Simulation summary

| Formula | Space group | System | Functional | Result |
|---|---|---|---|---|
| In3N2P | Cmc21, #36 | - | optB88-vdW | mean density of states in a window of roughly ±0.4 eV centred on E_F 0.058 states/eV per atom |
| Co2Fe3Ni4Pt3 | Pm, #6 | neutral Fe-on-Co antisite (next to 4 Fe, 5 Ni and 3 Pt), 24-atom cell | DFT-PBEsol | mean density of states in a window of roughly ±0.4 eV centred on E_F 0.861 states/eV per atom; spin polarization P close to the Fermi level -43.65 %; total magnetization of the cell 31.92 μ_B; highest spin magnetic moment among all atomic sites 2.915 μ_B |